Crystal & System & Theory & Remark & Bader charge of the B atom (defect charge 0) [e] & Bader charge of the B atom (defect charge -1) [e] \\
\hline
2H-MoTe2 & substitutional B impurity at the Mo site & r2SCAN+rVV10 & this charge state isn't settled & -0.04 & -0.04 \\